Calculated properties

r2SCAN meta-GGA predicts that CaNaPO4 (Pnma) has a formation enthalpy of -2.9 eV atom⁻¹. As measured, CaNaPO4 (phase not stated) has a formation enthalpy of -2004.1 kJ/mol (298 K).